HSE06 predicts that Os(Ge) in rutile GeO2 (P42/mnm) (charge +1, spin 3/2, about D2h symmetry, nucleus: Ge with 6 O at 1.87 to 1.95 Å, 3.48 Å from the atom with the most spin, mean of 4 alike) (remark: the ground state is unsure) has a C_Q(⁷³Ge) of 19.5 MHz, a quadrupole asymmetry parameter of 0.88, a Voronoi atomic spin population ρ of 0.003 electrons, a s-projected spin magnetization within the atom's PAW sphere of 0.001 electrons, a p-orbital spin population in the atom's PAW sphere of 0.002 electrons and an atomic d spin population ρ_d (PAW sphere) of 0.001 electrons.